First-principles data

formula & symmetry & case & theory & remark & result \\
\hline
Mg2TiSnO6 & R3 & - & DFT (r2SCAN) & - & wavenumber ν̃ of the most intense IR line 424 cm-1; band strength A of the most intense IR absorption 2164 km/mol; infrared intensity sum 10274 km/mol; frequency of the highest polar LO mode 772 cm-1 \\
CaAuP & P6_3/mmc & p-type conduction & r²SCAN+SOC & The undoped crystal's own electrons and holes change the coefficient by 10 μV/K or more up to 10²⁰ per cm³ at 300 K, up to 10²⁰ at 600 K and up to 10²⁰ at 900 K, and the second set's often at heavier doping and lower temperature too. Those values, of which some even have their sign reversed, hang on the overlap, and on giving electrons and holes the same relaxation time. r2SCAN can close a real gap & thermoelectric power at 900 K and a carrier density of 1e+18 cm⁻³ -35 μV K⁻¹; thermoelectric power at 900 K and a carrier density of 1e+19 cm⁻³ -33 μV K⁻¹; thermoelectric power at 900 K and a carrier density of 1e+20 cm⁻³ -11 μV K⁻¹; thermoelectric power at 900 K and a carrier density of 1e+21 cm⁻³ 53 μV K⁻¹ \\
CaHfO3 (calcium hafnium oxide) & P4mm & - & DFT (r2SCAN) & has imaginary modes & softest phonon mode frequency (negative if unstable) -169 cm-1; frequency of the highest phonon mode 869 cm-1; maximum longitudinal phonon frequency at the Gamma point 778 cm-1 \\
BiGaS3 & Ama2 & electron carriers & r²SCAN+SOC & - & thermoelectric power at 600 K and a carrier density of 1e+18 cm⁻³ -531 μV K⁻¹; thermoelectric power at 600 K and a carrier density of 1e+19 cm⁻³ -337 μV K⁻¹; thermoelectric power at 600 K and a carrier density of 1e+20 cm⁻³ -174 μV K⁻¹; thermoelectric power at 600 K and a carrier density of 1e+21 cm⁻³ -78 μV K⁻¹ \\
Sb2Se & P-3m1 & - & r²SCAN+rVV10 & - & root-mean-square displacement of Sb along one axis at 0 K 0.043 angstrom; root-mean-square displacement of Se along one axis at 0 K 0.049 angstrom \\
KBrF4 (potassium tetrafluorobromate(III)) & I4/mcm & p-type conduction & r²SCAN+SOC & The holes are so heavy that they may hop rather than move in bands, which the calculation assumes & maximum power factor divided by relaxation time at 300 K 1.6 ×10¹⁰ W/(m K² s); maximum power factor divided by relaxation time at 600 K 0.88 ×10¹⁰ W/(m K² s); maximum power factor divided by relaxation time at 900 K 0.59 ×10¹⁰ W/(m K² s) \\
Sr2GeSe2S2 & P2_1/m & - & r²SCAN+rVV10 & - & phonon free energy Fph(50 K) 29 meV per atom; phonon free energy Fph(100 K) 23 meV per atom; phonon free energy Fph(200 K) 0.0 meV per atom; phonon free energy Fph(298 K) -33 meV per atom; phonon free energy Fph(600 K) -180 meV per atom; phonon free energy Fph(1000 K) -433 meV per atom \\
SrInTaO5 & C2/c & electron carriers & r²SCAN+SOC & - & maximum power factor divided by relaxation time at 300 K 2.8 ×10¹⁰ W/(m K² s); maximum power factor divided by relaxation time at 600 K 7.6 ×10¹⁰ W/(m K² s); maximum power factor divided by relaxation time at 900 K 13 ×10¹⁰ W/(m K² s) \\
tapiolite ferrous tantalate & - & at 600 kelvin & r²SCAN+U & - & lattice thermal conductivity (κl) along [100] 3.6 W/m·K; κL along b 3.6 W/m·K; κph ∥ c 3.2 W/m·K \\
ordered BaI1.5Br0.5 & C2/m & - & r²SCAN+rVV10 & - & specific heat at constant volume at 298 K 0.201 J/(g K) \\
Y2O2Se (yttrium oxyselenide) & P-3m1 & - & DFT (r2SCAN) & - & root-mean-square displacement of Y along one axis at 298 K 0.065 angstrom; root-mean-square displacement of O along one axis at 298 K 0.076 angstrom; root-mean-square displacement of Se along one axis at 298 K 0.073 angstrom \\
Bi4MgO8 & P-1 & holes & r²SCAN+SOC & The undoped crystal's own electrons and holes change the coefficient by 10 μV/K or more up to 10¹⁹ per cm³ at 900 K, and the second set's often at heavier doping and lower temperature too. Those values hang on the gap, and on giving electrons and holes the same relaxation time. r2SCAN usually makes a gap too narrow. HSE06 gives these bands a gap of 1.68 eV & thermoelectric power at 900 K and a carrier density of 1e+18 cm⁻³ 275 μV K⁻¹; thermoelectric power at 900 K and a carrier density of 1e+19 cm⁻³ 572 μV K⁻¹; thermoelectric power at 900 K and a carrier density of 1e+20 cm⁻³ 384 μV K⁻¹; thermoelectric power at 900 K and a carrier density of 1e+21 cm⁻³ 190 μV K⁻¹ \\
CdI2-type SiS2 & P-3m1 & - & hybrid DFT (HSE06) & - & electronic part of the relative permittivity (εel) 6.03; optical refractive index 2.46; double refraction 0.582; reflectivity below the band gap 0.177; electronic polarisability 8.22 Å³ per formula unit \\
BaGd2Te4 & Pnma & at 300 K & r²SCAN+rVV10 & - & κph 1.5 W/m·K; lattice thermal conductivity κ_pure of isotopically pure material 1.5 W/m·K; phonon thermal conductivity κph in grains of size 100 nm 1.1 W/m·K; lattice component of thermal diffusivity 1.3 mm²/s; constant-volume volumetric heat capacity ρc_v 1.13 MJ/(m³ K); heat-capacity-weighted anharmonic phonon linewidth as a percentage of frequency 1.3 \\
Na2ZnGeO4 & Pc & electron carriers & HSE06+SOC & - & maximum power factor divided by relaxation time at 300 K 2.6 ×10¹⁰ W/(m K² s); maximum power factor divided by relaxation time at 600 K 7.2 ×10¹⁰ W/(m K² s); maximum power factor divided by relaxation time at 900 K 13 ×10¹⁰ W/(m K² s) \\
CsCu2ICl2 & P2_1/m & - & r²SCAN+rVV10 and r²SCAN & - & Fröhlich polaron constant α of conduction electrons 2.04; binding energy of the electron polaron 37 meV; electron-polaron mass m_pol 0.60 m_e; Fröhlich coupling constant α for holes 5.52; ⟨ħω_LO⟩ 17 meV \\